Computed values

Calculations on Pd5Se6Tl2 [P4_2/mnm] with r²SCAN yield a K0 of 46 GPa.
Calculations on GeS2 [P-4m2] with r²SCAN+rVV10 yield a K0 of 32 GPa. Measurements on GeS2 (amorphous) find a bulk modulus of 13.5 GPa.
With r²SCAN+U, we obtain for Ni3O8Rb2Sb [P-1] a K0 of 78 GPa.
Calculations on LiErSe2 [R-3m] with r²SCAN yield a K0 of 46 GPa.
Calculations on Co3RhO6 [R3] with r²SCAN yield a K0 of 272 GPa.
Calculations on ordered Ga0.8Al0.2As [I-4] with r²SCAN yield a K0 of 73 GPa.
Calculations on AsReS [Pmn2_1] with r²SCAN+rVV10 yield a K0 of 173 GPa.
Calculations on IrLi4 [I4/m] with GGA-PBEsol yield a K0 of 43 GPa.